Calculated properties

When Li3Al(BO3)2 (space group P-1) is calculated with r²SCAN shifted to the HSE06 gap, the n (λ = 589 nm, E at 39° to b) is 1.54, the refractive index at 589 nm in a direction 12° from the a axis is 1.59 and the n (λ = 589 nm, E at 53° to b) is 1.61.
We ran r²SCAN+U shifted to the HSE06 gap on Rb3ZnNi2F9 (space group P-3m1) and found that its index of refraction at 589 nm for light polarized perpendicular to the c-axis is 1.55 and its refractive index at 589 nm for light polarized along c is 1.56.
When Cs5TaO4Cl2 (space group Amm2) is calculated with r²SCAN+rVV10 shifted to the HSE06 gap, the index of refraction for a-polarized light (589 nm) is 1.71, the refractive index along the b axis at 589 nm is 1.70 and the refractive index at 589 nm for light polarized along c is 1.71.
We ran r²SCAN+U shifted to the HSE06 gap on LaCrSnO6 (space group P-31c) and found that its index of refraction at 589 nm for light polarized perpendicular to the c-axis is 3.32 and its refractive index at 589 nm for light polarized along c is 3.05.
We ran r²SCAN+U shifted to the HSE06 gap on KMnAlO4 (space group P2/m) and found that its index of refraction at 589 nm almost perpendicular to the ab-plane is 1.82, its refractive index at 589 nm in a direction 3° from the a axis is 2.05 and its refractive index along the b axis at 589 nm is 2.07.
We ran r²SCAN shifted to the HSE06 gap on NaYZn(SO4)3 (space group R3c) and found that its index of refraction at 589 nm for light polarized perpendicular to the c-axis is 1.57 and its refractive index at 589 nm for light polarized along c is 1.58.
When Li4Sc3InS8 (space group R-3m) is calculated with r²SCAN shifted to the HSE06 gap, the index of refraction at 589 nm for light polarized perpendicular to the c-axis is 2.74 and the refractive index at 589 nm for light polarized along c is 2.52.
We ran r²SCAN+rVV10 shifted to the HSE06 gap on K2Cu2PaTe4 (space group C2/m) and found that its refractive index at 589 nm normal to the ab plane is 2.80, its n (λ = 589 nm, E at 3° to b) is 3.17 and its refractive index at 589 nm in a direction 3° from the a axis is 3.45.
When CsHo3Te5 (space group Pnma) is calculated with r²SCAN+rVV10 shifted to the HSE06 gap, the index of refraction for a-polarized light (589 nm) is 3.18, the refractive index along the b axis at 589 nm is 3.19 and the refractive index at 589 nm for light polarized along c is 3.08.
When KCrSnO4 (space group Pm) is calculated with r²SCAN+U shifted to the HSE06 gap, the refractive index at 589 nm normal to the ab plane is 1.74, the index of refraction for a-polarized light (589 nm) is 1.90 and the refractive index along the b axis at 589 nm is 1.90.
When AsSeS (space group P2_1) is calculated with r²SCAN+rVV10 shifted to the HSE06 gap, the refractive index along the b axis at 589 nm is 2.88, the n at 589 nm along the indicatrix axis 42° from the crystallographic c axis is 3.08 and the refractive index at 589 nm in a direction 29° from the a axis is 3.26.
When Rb3Ir2H9 (space group P6_3/mmc) is calculated with r²SCAN shifted to the HSE06 gap, the index of refraction at 589 nm for light polarized perpendicular to the c-axis is 1.77 and the refractive index at 589 nm for light polarized along c is 1.96.
We ran r²SCAN shifted to the HSE06 gap on Cd2Ge3O8 (space group C2/m) and found that its refractive index at 589 nm in a direction 8° from the a axis is 1.92, its index of refraction at 589 nm almost perpendicular to the ab-plane is 1.93 and its refractive index along the b axis at 589 nm is 1.93.
When Na2YPuO4 (space group P2/m) is calculated with r²SCAN shifted to the HSE06 gap, the refractive index at 589 nm nearly parallel to a* is 1.83, the n at 589 nm along the indicatrix axis 3° from the crystallographic c axis is 2.04 and the refractive index along the b axis at 589 nm is 2.11.
We ran r²SCAN shifted to the HSE06 gap on Na4MoO5 (space group P-1) and found that its n (λ = 589 nm, E at 15° to b) is 1.90, its n at 589 nm along the indicatrix axis 29° from the crystallographic c axis is 1.90 and its refractive index at 589 nm in a direction 39° from the a axis is 2.01.
When gold(II) sulfate (AuSO4) (space group C2/c) is calculated with r²SCAN shifted to the HSE06 gap, the refractive index along the b axis at 589 nm is 1.89, the refractive index at 589 nm nearly parallel to a* is 2.00 and the n at 589 nm along the indicatrix axis 4° from the crystallographic c axis is 2.23.
We ran r²SCAN shifted to the HSE06 gap on AcBS3 (space group Pna2_1) and found that its index of refraction for a-polarized light (589 nm) is 2.33, its refractive index along the b axis at 589 nm is 2.43 and its refractive index at 589 nm for light polarized along c is 2.42.
When Mo2(PO4)3 (space group P1) is calculated with r²SCAN+U shifted to the HSE06 gap, the refractive index at 589 nm in a direction 53° from the a axis is 1.94, the n (λ = 589 nm, E at 50° to b) is 1.97 and the n at 589 nm along the indicatrix axis 21° from the crystallographic c axis is 2.14.
We ran r²SCAN shifted to the HSE06 gap on K4GeO3(NH2)2 (space group P2_1/c) and found that its refractive index at 589 nm normal to the bc plane is 1.63, its refractive index along the b axis at 589 nm is 1.63 and its refractive index at 589 nm for light polarized along c is 1.65.
When Cs5AuP2 (space group P63/mmc) is calculated with r²SCAN+rVV10 shifted to the HSE06 gap, the index of refraction at 589 nm for light polarized perpendicular to the c-axis is 2.68 and the refractive index at 589 nm for light polarized along c is 3.68.
We ran r²SCAN+rVV10 shifted to the HSE06 gap on Cs2NbSeBr5 (space group I4mm) and found that its index of refraction at 589 nm for light polarized perpendicular to the c-axis is 2.21 and its refractive index at 589 nm for light polarized along c is 2.48.
We ran r²SCAN+U shifted to the HSE06 gap on Ca2FeNbO6 (space group P2_1/c) and found that its refractive index at 589 nm for light polarized along c is 2.24, its refractive index at 589 nm normal to the bc plane is 2.25 and its refractive index along the b axis at 589 nm is 2.25.
When antipolar orthorhombic zirconium dioxide is calculated with r²SCAN shifted to the HSE06 gap, the index of refraction for a-polarized light (589 nm) is 2.17, the refractive index along the b axis at 589 nm is 2.12 and the refractive index at 589 nm for light polarized along c is 2.19. When ZrO2 (cubic, Fm-3m) is measured, the refractive index is 2.1107 (at 1529.58 nm, 298 K, yttria-stabilised cubic zirconia). When ZrO2 (phase not stated) is measured, the refractive index is 2.13.
We ran r²SCAN+rVV10 shifted to the HSE06 gap on NaBiPaS4 (space group Imma) and found that its index of refraction for a-polarized light (589 nm) is 2.53, its refractive index along the b axis at 589 nm is 2.49 and its refractive index at 589 nm for light polarized along c is 2.51.
When Na3H2At (space group I4/mmm) is calculated with r²SCAN shifted to the HSE06 gap, the index of refraction at 589 nm for light polarized perpendicular to the c-axis is 1.93 and the refractive index at 589 nm for light polarized along c is 1.94.
We ran r²SCAN shifted to the HSE06 gap on Sr2Pa(SH)S4 (space group Cmc2_1) and found that its index of refraction for a-polarized light (589 nm) is 2.56, its refractive index along the b axis at 589 nm is 2.59 and its refractive index at 589 nm for light polarized along c is 2.38.
When SmInSnBr6 (space group P312) is calculated with r²SCAN+rVV10 shifted to the HSE06 gap, the index of refraction at 589 nm for light polarized perpendicular to the c-axis is 2.24 and the refractive index at 589 nm for light polarized along c is 2.18.
When Li2UI6 (space group P-31c) is calculated with r²SCAN+rVV10 shifted to the HSE06 gap, the index of refraction at 589 nm for light polarized perpendicular to the c-axis is 2.14 and the refractive index at 589 nm for light polarized along c is 2.10.
When NaNi2CoF8 (space group Cmmm) is calculated with r²SCAN+U shifted to the HSE06 gap, the index of refraction for a-polarized light (589 nm) is 1.68, the refractive index along the b axis at 589 nm is 1.60 and the refractive index at 589 nm for light polarized along c is 1.66.
We ran r²SCAN+rVV10 shifted to the HSE06 gap on PbYCuTe3 (space group Cmcm) and found that its index of refraction for a-polarized light (589 nm) is 4.71, its refractive index along the b axis at 589 nm is 4.37 and its refractive index at 589 nm for light polarized along c is 4.43.
When KSnVSe4 (space group Pm) is calculated with r²SCAN+rVV10 shifted to the HSE06 gap, the index of refraction at 589 nm almost perpendicular to the ab-plane is 2.65, the refractive index along the b axis at 589 nm is 3.30 and the refractive index at 589 nm in a direction 4° from the a axis is 3.87.
When Ba5Ir2O9 (space group P321) is calculated with r²SCAN shifted to the HSE06 gap, the index of refraction at 589 nm for light polarized perpendicular to the c-axis is 2.06 and the refractive index at 589 nm for light polarized along c is 2.90.